Calculated properties

According to optB88-vdW//r²SCAN+rVV10, the reaction [C4H12NSi]* + HfCp(NMe2)3 → NMe2* + [C4H12NSi]Hf(C5H5)(NMe2)2* (HfCp(NMe2)3 = (cyclopentadienyl)tris(dimethylamido)hafnium) at a full inhibitor layer of bis(dimethylamino)dimethylsilane (bound by SiMe2(NMe2)2 → SiC4H12N* + C2H6N*; 1.3 per nm²) on bare W(110) slab (supercell area of 1.48 nm²) (remark: not checked against measurements; from a constrained structure, not a true saddle) has an apparent barrier (transition state vs. separated reactants) of 3.22 eV and an activation energy Ea referenced to the adsorbed state of 4.12 eV.
At the r²SCAN+rVV10 level, the reaction O-H* + SiH3(NiPr2) → O-SiH3* + HNiPr2 (first ligand exchange) on amorphous InGaZnO4 with 6.9 OH per nm² (1.16 nm² cell) (remark: not checked against measurements; one patch of a glass that a learned potential made) shows a binding energy before reaction (negative if bound) of -0.96 eV, a ΔE_rxn from the separated reactants to the separated products of -0.77 eV and a reaction energy at the most stable site found, from separated reactants to separated products of -0.92 eV.
According to RPBE-D3//r²SCAN+rVV10, acetic acid adsorbed on fluorinated bixbyite Y2O3(111), with 3.1 bridging F per nm² (intact molecule, surface coverage 0.52 nm^-2) (remark: not checked against measurements; at best metastable, as a reacted form is lower in r2SCAN+rVV10) has an E_ads (negative for stable adsorption) of -1.19 eV.
According to RPBE//rev-vdW-DF2, CH2C/Co(0001) (remark: the same calculation in rev-vdW-DF2 missed its lab check) has a formation energy ΔEf with respect to gaseous CH4 and H2 of 2.82 eV.
At the harmonic transition-state theory on RPBE//rev-vdW-DF2 level, the surface step CCCHCHCHCC* + O* → CCCHCCHCC* + OH* on the (10-15) face of ruthenium shows a log10 of the forward rate constant in s⁻¹ at 200 °C, per site at unit coverages of -7.1, a log10 of the forward rate constant in s⁻¹ at 300 °C, per site at unit coverages of -3.5, a log10 of the forward rate constant in s⁻¹ at 400 °C, per site at unit coverages of -0.9 and a log10 of the site-normalized backward rate constant in s⁻¹ at unit coverages, 300 °C of 1.1.
According to rev-vdW-DF2, a substitutional Ag impurity at a lattice site 1.9 Å beneath the (100) surface of Pd has an Ag z-coordinate relative to the top atoms of the clean slab (positive towards vacuum) of -1.90 Å, a deviation of the silver atom from the regular lattice position of 0.03 Å, a shortest d(Ag–Pd) of 2.77 Å, a q_Bader(Ag) of 0.14 e and a maximum host-atom displacement Δr_max of 0.05 Å.
According to HSE06 on r²SCAN geometries, a Ga atom (bonded to 5 O; 3.59 Å from the defect) at an O vacancy holding one H (charge +1; as H on metal; the missing O was bonded to 3 Ga; nearest metals Ga at 1.9 Å, Ga at 2.1 Å, Ga at 2.3 Å, In at 3.0 Å and Ga at 3.4 Å) in amorphous indium gallium oxide with an atomic In:Ga ratio of 1:5 (remark: such values missed their lab check; a learned potential made the glass) has a ⁷¹Ga C_Q of -17.3 MHz.
According to HSE06 on r²SCAN geometries, an O atom (bonded to 4 In; to 3 In without the defect; 2.72 Å from the defect) at an O vacancy holding one H (charge -1; as H on metal; the missing O was bonded to 3 In; nearest metals In at 1.4 Å, In at 1.9 Å, In at 2.3 Å, In at 3.1 Å and In at 3.8 Å) in amorphous In2O3 (remark: such values missed their lab check; a learned potential made the glass; metals trap two of the electrons, and in HSE06 such forms are almost never as stable as charge +1) has a ¹⁷O quadrupole coupling constant (C_Q) of 3.92 MHz.
According to harmonic transition-state theory on RPBE//rev-vdW-DF2, the reaction Si3H8* → SiH3SiHSiH3* + H* on Si-terminated tetragonal WSi2(112) has a log10 of the site-normalized backward rate constant in s⁻¹ at unit coverages, 300 °C of -2.1 and a common logarithm of the reaction probability per molecule striking the surface from the gas at 300 °C of -10.3.
According to r²SCAN, RuAl(110)/TiN(111) CSL heterointerface (N-terminated TiN) with interstitial F (lowest-energy interstitial site, 1 solute per 1.64 nm², 13:21 surface-cell coincidence, twist 11.3°, TiN strain 1.7% and -1.2%) (remark: not checked against measurements; an idealized interface, with no sites tried inside the TiN; a lower, rearranged form isn't counted) has a segregation energy, E_seg, with the solute at an interstitial site in bulk RuAl as reference (negative for attraction) of -1.70 eV.
According to scalar-relativistic r²SCAN, the Cl–Co pair (neutral atoms, isolated) (energetically most favorable electronic state identified) has an excitation energy from the lowest to the next electron configuration found at 1.4 Å of 0.18 eV, an excitation energy from the lowest to the next electron configuration found at 1.5 Å of 0.06 eV, an excitation energy from the lowest to the next electron configuration found at 1.6 Å of 0.17 eV and an excitation energy from the lowest to the next electron configuration found at 1.8 Å of 0.21 eV.
According to optB88-vdW//rev-vdW-DF2, SiF(CH3)2/Ir(111) (remark: the same calculation in rev-vdW-DF2 missed its lab check) has a formation energy referenced to gas-phase CH4, SiH4, HF and H2 of -2.32 eV.
At the transition-state theory on RPBE//r²SCAN+rVV10 level, the etch step (*Si)SiCl3 + Cl(g) → *Si• + SiCl4(g) (Cl• breaking the last Si-Si back bond; once the site has reacted with 2 Cl2) on Si0.5Ge0.5(100) (2×1) reconstruction with one Cl on each atom of the dimers (cell area 1.22 nm²) (remark: r2SCAN+rVV10 missed its lab check on barriers; includes the strain of a crowded layer; one random arrangement of the alloy; semilocal DFT tends to lower or remove radicals' barriers; without the halogen atom's spin-orbit coupling) shows a lg(r/s⁻¹) per free surface site at 25 °C, starting from the gas at a pressure of 1 Torr of -2.5, a lg(r/s⁻¹) per free surface site at 250 °C, starting from the gas at a pressure of 1 Torr of 0.4 and a lg(r/s⁻¹) per free surface site at 600 °C, starting from the gas at a pressure of 1 Torr of 2.0.
At the HSE06 (relaxed in HSE06) level, substitutional N on the O site in amorphous In-Zn-O (In:Zn = 2:1) (O site with original O–In bond lengths of 2.10, 2.18, 2.26 and 2.26 Å, EF at the CBM, referenced to ½N2 and ½O2) (remark: a learned potential made the glass; not checked against measurements, and a related check on crystals missed; one site in one model) shows a ΔEf (charge +1) of 4.67 eV, a ΔEf (charge 0) of 4.90 eV and a ΔEf (charge -1) of 4.45 eV.
At the r²SCAN+rVV10 level, anatase TiO2:Ce (1 Ce_Ti per 16 f.u.) (C2 crystal, free of mechanical stress) (remark: not checked against measurements) shows an O contribution to the valence band maximum of 0.95, a Ti contribution to the conduction band minimum of 0.88 and a Ce contribution to the conduction band minimum of 0.10.
At the RPBE on PBEsol geometries level, Rh-site Sn impurity at the edge dislocation (b = 1/2⟨110⟩) in Rh [#225] (b = 1/2⟨110⟩, line direction ⟨112⟩, slip plane (111), defect spacing of 9.3 Å along the line) (remark: the same calculation in r2SCAN missed its lab check in other metals) shows a defect–dislocation interaction energy, with attraction counted as positive of 0.59 eV.
According to r²SCAN+rVV10, a surface N atom (bonded to 3 Si, and to C of the adsorbate; 1.4 Å below the adsorbate-free surface's top heavy atom) beside intact adsorbed butanal on amorphous Si3N4 slab terminated by NH2 (4.3 nm⁻²) and NH (4.3 nm⁻²) (0.86 nm⁻² coverage) (remark: one small patch, and a learned potential made the glass; the surface is metastable, as it has a lower form; at best metastable, as a reacted form is lower) has a distance from N to its nearest bonded Si neighbour of 1.85 Å, a longest N–Si bond length of 1.92 Å and a N–C(ads) bond length of 1.53 Å.
At the HSE06 on r²SCAN geometries level, an In atom (bonded to 5 O at 2.06 to 2.22 Å) in a-InGaZnO (In:Ga:Zn = 4:1:1) (undefected host, quenched structure no. 3) (remark: such values missed their lab check, which had only other elements; a learned potential made the glass) shows a C_Q (e²qQ/h) of ¹¹⁵In of -168 MHz.
At the PBEsol ΔSCF on r²SCAN+rVV10 geometries level, a Si atom (in C3H7Cl2Si; bonded to C and 2 Cl, and to 2 Cu of the surface) of reacted Si(nPr)Cl3 (split into C3H7Cl2Si (on Cu) and Cl (on Cu)) on Cu(111) (clean surface) (1.14 nm⁻² coverage) (remark: not checked against measurements; other products may be lower) shows a core-level Si 2p3/2 binding-energy shift (relative to Si bonded to C and 3 Cl in gaseous Si(nPr)Cl3, after adding the adsorbate-free surface's work function) of -2.94 eV.
According to ωB97M-V//ωB97X-D3(BJ), the gas-phase dissociative electron attachment e⁻ + HfCpH3 → HfH3 + Cp⁻ (remark: not checked against measurements) has a thermochemical threshold at 0 K of 3.21 eV.
At the rev-vdW-DF2 level, Si(nPr)(OMe)3 adsorbed on bare Mo(110) (coverage 0.65 per nm², reacted: split into SiC5H13O2 (on Mo) and CH3O (on Mo), 1 Si-O bond opened) (remark: the same calculation in r2SCAN+rVV10 missed its lab check; other products may be lower) shows an E_ads for reactive adsorption from the gas phase (negative if exothermic) of -2.17 eV.
At the HSE06 ΔSCF on r²SCAN+rVV10 geometries level, a surface Zr atom (bonded to 6 O, and to O of the adsorbate; 1.0 Å below the adsorbate-free surface's top heavy atom; one of 2 alike) beside intact adsorbed hexafluoroacetylacetone (enol) on bare monoclinic ZrO2(-111) (coverage 0.75 per nm²) (remark: its lab check passed, but had no case like this; at best metastable, as a reacted form is lower; less sure for a transition metal in a compound) shows a XPS chemical shift of Zr 3d5/2 from the substrate component of 0.15 eV.
At the HSE06 (partly with r²SCAN force constants) + T-matrix and Boltzmann transport level, Zn substituting for Ga (Zn_Ga) in GaN (defects of charge -1 at 1×10²⁰ cm⁻³, no scattering by free electrons or holes, mean over crystal directions) (remark: the same calculation in r2SCAN missed its lab check on dopants that give free carriers; the defect's scattering is probably a little low) shows a lattice thermal conductivity at 300 K with defect scattering from force-constant changes only of 184 W/mK.
At the DD-RSH-CAM level, Sb on Al's site in CuAu-ordered GaAlAs2 [P-4m2] (an ordered alloy) shows a (+/2+) thermodynamic transition level above the valence band edge of 0.99 eV, a (+/2+) thermodynamic transition level below the conduction band edge of 1.04 eV, a (0/+) thermodynamic transition level above the valence band edge of 1.36 eV and a donor ionization energy (0/+) of 0.67 eV.